Calculated properties

HSE06 gives a 2D sheet of germanium diiodide (GeI$_{2}$) in #164 (2L) a calculated direct band gap of 2.926 eV.

PBEsol predicts that PdPtSrO$_{6}$ in #149 has an E$_{form}$ of -1.02 eV per atom.

AM05 gives Zr at the Sn position in L12 SnNi$_{3}$ (1 of 8 replaced) an electronic density of states near the Fermi level (within about 0.4 eV) of 0.803 states/eV per atom.

PBEsol gives a neutral Ti-on-Si antisite defect (10-fold site) in TaTiSi$_{4}$ in #22 (pure-element reservoirs, 36-atom supercell) an E$_{form}$ of 1.02 eV.

r²SCAN gives Ge at the Sn position in Sn$_{4}$AgRu in #69 (1 of 16 replaced) a unit cell dimension a of 9.432 angstrom, a lattice parameter b of 9.421 angstrom, a length of lattice vector c of 11.43 angstrom, an average distance from the impurity site to the 13 nearest atoms of 3.146 angstrom and a per-atom volume change ΔV/V$_{0}$ of -1.116 %.

r²SCAN predicts that a neutral vacancy on the P sublattice (next to 2 Ga and 2 In) in ordered In$_{0.75}$Ga$_{0.25}$P$_{0.5}$Sb$_{0.5}$ in #6 (pure-element reservoirs, 32-atom supercell) has an E$_{form}$ of 1.40 eV.

HSE06 gives AlRu$_{4}$Ta$_{3}$ (11$\bar{2}$0) in #166 (10.9 Å thick film) an electronic density of states near the Fermi level (within about 0.2 eV) of 0.336 states/eV per atom.

PBEsol predicts that ordered ZnS$_{0.2}$Se$_{0.6}$Te$_{0.2}$ (11$\bar{2}$0) in #160 (8.0 Å thick film) has a CBM depth below vacuum of 3.71 eV.

PBEsol gives Ga at the Si position in Co$_{7}$Y$_{3}$Si$_{2}$ in #12 (1 of 6 replaced) (remark: doubtful: it relaxed to a cell whose proportions differ from the given one's by over 8%) a substitutional energy of 1.10 eV.

HSE12s gives NbTiZrN$_{3}$ (010) in #15 (14.0 Å thick film) a calculated energy band gap of 0.00 eV.

r²SCAN+rVV10 predicts that P at the Se position (next to 3 Ti) in Sn$_{2}$TiS$_{2}$Se$_{4}$ in #164 (1 of 16 replaced) (remark: doubtful: the moment doesn't fit the electron count, so bands are partly filled on this k-mesh) has a total spin moment per cell of 0.556 μ_B and a largest local spin magnetic moment μ$_{spin}$ of 0.092 μ_B.

PBEsol predicts that ordered MgSe$_{0.5}$Te$_{0.5}$ (11$\bar{2}$0) in #160 (15.3 Å thick film) has a surface energy γ of 0.38 J/m².